Simulation summary

* perovskite BaTiO3 with 1 W for Ti and 1 Ba vacancy in 8 formula units, lowest arrangement found, stress-free, space group R3m, pseudocubic axes a ≤ b ≤ c: PBEsol (remark: the same calculation in r2SCAN+rVV10 missed its lab check; the cell is polar, so this may be a frozen ferroelectric's response) soft-mode frequency along the a axis 67 1/cm, soft phonon frequency for polarization along b 67 1/cm, frequency of the c-polarised soft phonon 67 1/cm, a-axis soft-mode contribution normalized to the a-axis ionic dielectric constant 0.18, relative contribution of the soft mode to the lattice dielectric constant along b 0.18, soft-mode share of the c-axis lattice permittivity 0.18
* La/Li-substituted BaZrO$_3$ in the perovskite structure (1 Ba-site La and 1 Ba-site Li per 8 f.u.), lowest-energy configuration found, zero stress, space group Pm, pseudocubic axes with a ≤ b ≤ c: r²SCAN+rVV10 (remark: this method missed its lab check; the cell is polar, so this may be a frozen ferroelectric's response) soft-mode frequency along the a axis 38 1/cm, soft phonon frequency for polarization along b 123 1/cm, frequency of the c-polarised soft phonon 38 1/cm, a-axis soft-mode contribution normalized to the a-axis ionic dielectric constant 0.48, relative contribution of the soft mode to the lattice dielectric constant along b 0.10, soft-mode share of the c-axis lattice permittivity 0.55